Calculations on gaseous S(OtBu)2⁻ (doublet, anion of: bis(tert-butoxo)sulfur) with ωB97X-D3(BJ) yield a distance from the sulfur centre to a ligand oxygen atom of 1.870 Å and an angle O-S-O of 157 deg.